Simulation summary

InZnY2 (P4/mmm, No. 123), -1.2% [001] uniaxial strain | LAK | density of states within about 0.2 eV of the Fermi level 0.605 states/eV per atom | mean Fermi velocity 4.002 10⁵ m/s | energy relative to the unstrained cell 0.766 meV/atom | uniaxial stress, positive in tension -0.660 GPa
SnGe (P-3m1) | vdW-DF3-opt1 | lowest optical phonon at the zone centre (negative if imaginary) 34.25 cm⁻¹
TaHf2S2Se4 (P3m1, No. 156) | MS1 (remark: doubtful: it includes the strain energy of another functional's geometry) | energy of formation -1.2 eV per atom
AgHfPd (P4/nmm) | DFT (PBEsol) (remark: doubtful: the average over energy may be far from the value at the Fermi level itself, and can even change the other way) | density of states within about 0.2 eV of the Fermi level 0.617 states/eV per atom
CaSr2Ra3Se3Te3 (Cm, No. 8) | r2SCAN+D3(BJ)-ATM (remark: doubtful: it includes the strain energy of another functional's geometry) | energy of mixing from RaSrSeTe and RaCaSeTe in the R3m structure 3.797 meV/atom
Sr4N2HBr (R-3m, No. 166) | r2SCAN meta-GGA | lowest optical phonon at the zone centre (negative if imaginary) 43.15 cm⁻¹ | mean electronic relative permittivity 4.770 | long-wavelength refractive index (mean over directions) 2.184 | birefringence (extraordinary less ordinary index) -0.049
GaCuNi (Amm2, No. 38) | DFT (PBEsol) | lowest optical phonon at the zone centre (negative if imaginary) 76.09 cm⁻¹
BiTiS2 (P-6m2, No. 187) | DFT-LDA | volume 20 Å³ per atom
Ba2Lu2O5 (P4/mmm), +3% biaxial strain in the (001) plane | MACE-MPA-0 (machine-learned potential) | energy relative to the unstrained cell 22.05 meV/atom | mean in-plane stress, positive in tension 6.481 GPa
Au4Mg3In5 (P-43m) | DFT-LDA | density of states within about 0.4 eV of the Fermi level 0.359 states/eV per atom
Au9PtNi2 (C2/m, No. 12) | PET-OMat-S (machine-learned potential) | bulk modulus 148 GPa
CsAgPo (P4/nmm), +1% biaxial strain in the (001) plane | r2SCAN meta-GGA | lowest optical phonon at the zone centre (negative if imaginary) 19.56 cm⁻¹